Computed values

1. K2SBr3Cl3 (space group Fmm2): DFT-PBEsol (remark: doubtful) harmonic mean of the directional hole effective masses 0.966 m0
2. HfZrMo4O16 (space group C2), +1% biaxial strain in the (001) plane, other dimensions held: DFT-PBEsol (remark: doubtful) harmonic mean of the directional hole effective masses 2.110 m0
3. C8H4N2S2 (space group P21/c, #14): DFT (LDA) harmonic mean of the directional hole effective masses 2.591 m0
4. BiKNaRb (space group P63mc, #186): DFT-r2SCAN harmonic mean of the directional hole effective masses 0.641 m0, median optical transition energy 2.620 eV
5. CaCl4Pb (space group C2/m, #12): r2SCAN+rVV10 (remark: doubtful) harmonic mean of the directional hole effective masses 0.948 m0
6. Ge3STe2 (space group Cm, #8): optB88-vdW (remark: doubtful) harmonic mean of the directional hole effective masses 0.311 m0
7. C6H2Br2N2O (space group P212121, #19), at 4 GPa: rVV10 (remark: doubtful) harmonic mean of the directional hole effective masses 4.667 m0
8. AlAsB3P3 (space group Cm, #8): DFT-PBEsol harmonic mean of the directional hole effective masses 0.341 m0
9. Ba2Bi2O7 (space group C2/m, #12), biaxially strained by -1.2% in the (010) plane: DFT-r2SCAN (remark: doubtful) harmonic mean of the directional hole effective masses 2.159 m0
10. montroydite (HgO) (space group Pnma), -0.8% biaxial strain in the (010) plane: DFT (LDA) (remark: doubtful: it relaxed to a cell whose proportions differ from the given one's by over 8%) harmonic mean of the directional hole effective masses 0.782 m0, strain energy 1.183 meV/atom, mean in-plane normal stress in the tension-positive convention -1.677 GPa
11. AgPO3 (space group R-3), on the lattice of AgVO3: revTPSS (remark: doubtful: the gap is so narrow that the bands may be inverted) harmonic mean of the directional hole effective masses 1.499 m0
12. orthorhombic yttrium orthoaluminate, biaxially strained by -0.5% in the (001) plane: DFT-PBEsol harmonic mean of the directional hole effective masses 0.995 m0, strain energy 0.665 meV/atom, mean in-plane normal stress in the tension-positive convention -1.836 GPa
13. Br6MgSr2 (space group C2/m, #12): r2SCAN+D3(BJ) harmonic mean of the directional hole effective masses 1.585 m0, G_H 13.16 GPa, modulus of elasticity (Hill average) 33.72 GPa, Poisson's ratio (Hill) 0.281
14. cubic potassium hexabromotellurate, [001] axis strained by -3%, remaining dimensions unchanged: DFT-PBEsol harmonic mean of the directional hole effective masses 1.133 m0, strain energy 2.033 meV/atom, stress along the uniaxial loading direction (positive for tension) -0.674 GPa
15. NiHgF6 (space group R-3): DFT-r2SCAN (remark: doubtful) harmonic mean of the directional hole effective masses 3.713 m0
16. C8H6BrN3O2 (space group P-1, #2), biaxially strained by +1.2% in the (001) plane: r2SCAN+rVV10 harmonic mean of the directional hole effective masses 2.327 m0, strain energy 0.253 meV/atom, mean in-plane normal stress in the tension-positive convention 0.329 GPa
17. double perovskite BYNO, biaxially strained by +2.4% in the (001) plane: DFT (LDA) (remark: doubtful) harmonic mean of the directional hole effective masses 1.402 m0
18. Au2S4W (space group I-42m, #121): r2SCAN+rVV10 harmonic mean of the directional hole effective masses 0.582 m0, G_H 20.61 GPa, modulus of elasticity (Hill average) 51.27 GPa, elastic stiffness coefficient c11 117.3 GPa, elastic stiffness coefficient c12 21.40 GPa
19. C6H6INO (space group P21, #4): DFT (LDA) harmonic mean of the directional hole effective masses 1.720 m0
20. CaHfNaNbO6 (space group F-43m, #216), cell parameters taken from NaSrHfNbO6: DFT-r2SCAN (remark: doubtful) harmonic mean of the directional hole effective masses 1.474 m0
21. BiGaPt2Zr2 (space group I-42d, #122), biaxially strained by -1% in the (110) plane: r2SCAN+D3(BJ)-ATM harmonic mean of the directional hole effective masses 0.479 m0, strain energy 3.239 meV/atom, mean in-plane normal stress in the tension-positive convention -2.497 GPa
22. ClCsSe3 (space group R3m, #160): DFT-PBEsol (remark: doubtful) harmonic mean of the directional hole effective masses 2.731 m0
23. neon (Ne) (space group Im-3m, #229), biaxially strained by +2% in the (001) plane: TASK (remark: doubtful) harmonic mean of the directional hole effective masses 6.988 m0
24. Ag3As2CsRb2 (space group R-3m, #166), biaxially strained by -3% in the (0001) plane: DFT-HSE06 (remark: doubtful) harmonic mean of the directional hole effective masses 0.686 m0
25. KRhSe2 (space group R-3m, #166), [0001] axis strained by +2%, remaining dimensions unchanged: mBJ harmonic mean of the directional hole effective masses 1.500 m0
26. Ba2Bi2O5 (space group P21/c, #14), at 1.5 GPa: DFT-PBEsol harmonic mean of the directional hole effective masses 1.310 m0
27. Ga5Al2Sb7 (space group I-4m2), +2.4% uniaxial strain along [001], other dimensions held: DFT-r2SCAN harmonic mean of the directional hole effective masses 0.083 m0, strain energy 4.265 meV/atom, stress along the uniaxial loading direction (positive for tension) 2.015 GPa
28. FeSbO4 (space group I41md): DFT-HSE06 (remark: doubtful) harmonic mean of the directional hole effective masses 1.126 m0
29. C3H12AlN (space group R3m), at 1 GPa: HSE06+D3 (remark: doubtful: two programs disagree under rVV10) harmonic mean of the directional hole effective masses 3.299 m0
30. Be2CaF8Na2 (space group R-3m, #166): DFT-r2SCAN (remark: doubtful) harmonic mean of the directional hole effective masses 3.728 m0
31. Mg4S5Zn (space group R3m, #160), uniaxial strain ε = -0.75% along [11-20]: AK13 harmonic mean of the directional hole effective masses 0.912 m0
32. OsIn3 (space group P42/mnm): DFT-r2SCAN harmonic mean of the directional hole effective masses 0.585 m0, G_H 59.43 GPa, modulus of elasticity (Hill average) 149.9 GPa, elastic stiffness coefficient c11 182.4 GPa, elastic stiffness coefficient c12 72.74 GPa